Pd$_6$Mg$_2$B (Fm$\bar{3}$m) by DFT-r2SCAN → bulk modulus K 153 GPa
Ca2HfFeO6 (Fm-3m) by HSE12 → magnetization M 0.20 μB per atom
V6CSb (R-3) by DFT-HSE06 → electronic density of states near the Fermi level (within about 0.2 eV) 0.572 states/eV per atom
CH$_4$ (I$\bar{4}$3m) by non-SCC DFTB+LJ (tight binding) → computed bandgap energy 20.38 eV
tetragonal CHN by rVV10 (remark: doubtful) → hole effective mass m$_h$* harmonically averaged over directions 2.664 m_0
CaAgAs$_2$ (P4/nmm) by PET-MAD-S 1.6 (machine-learned potential) (remark: doubtful: it relaxed to a cell whose proportions differ from the given one's by over 8%) → average volume per atom 21.5 Å³/atom
HfZrNi$_8$As$_4$ (Cmmm), (100) biaxial strain, ε = -2% by MACE-MPA-0 (machine-learned potential) → E$_{strain}$ 9.190 meV atom⁻¹, mean in-plane normal stress in the tension-positive convention -5.567 GPa
Pb3CdSSe3 (P4mm), +0.5% biaxial strain in the (001) plane by PET-OMat-S (machine-learned potential) → E$_{strain}$ 0.511 meV atom⁻¹, mean in-plane normal stress in the tension-positive convention 0.581 GPa
Ti$_2$CuAl$_2$ (I4mm) by WC → electronic density of states near the Fermi level (within about 0.2 eV) 0.678 states/eV per atom
HgB$_2$GeO$_6$ (R$\bar{3}$), (11$\bar{2}$0) biaxial strain, ε = -2.25% by PET-OMAD-S (machine-learned potential) → average volume per atom 9.8 Å³/atom
InGaBi$_2$ (Pmm2), keeping the InGaSb$_2$ lattice by OFR2 → electronic density of states near the Fermi level (within about 0.2 eV) 0.382 states/eV per atom, avg. Fermi velocity v$_F$ 10.39 10⁵ m/s
TaMo$_3$S$_7$Te (P3m1) by DFT (LDA) → electronic density of states near the Fermi level (within about 0.4 eV) 0.227 states/eV per atom
Ba$_4$BiI$_5$ (Immm), sheared by +3.38% between the [010] and [001] axes by GW (G₀W₀@r²SCAN) → computed E$_g$^dir 2.466 eV
Li$_2$GaMnSe$_4$ (P2/m), ↑↓↑↓ spin stacking of (001) planes by DFT-r2SCAN → magnetization M 0.00 μB per atom
BiSe$_2$ (C2/m) by r²SCAN+D3(BJ) → hole effective mass m$_h$* harmonically averaged over directions 0.245 m_0
CrMoRu6 (P-6m2), +3% uniaxial strain along [11-20] by MACE-MPA-0 (machine-learned potential) → E$_{strain}$ 15.40 meV atom⁻¹, stress along the uniaxial loading direction (positive for tension) 11.25 GPa